Calculated properties

compound & symmetry & functional & mean distance between the titanium site and the 15 closest atoms [Å] \\
\hline
Hf2Ti6SiGe3 & C2, no. 5 & r2SCAN & 3.063 \\